Computed values

When α-PbO2 (space group Pbcn) is calculated with SCAN+rVV10, the formation energy is -0.97 eV atom⁻¹. Experiment gives it a formation enthalpy of -265.77 kJ/mol (α, orthorhombic, 298 K).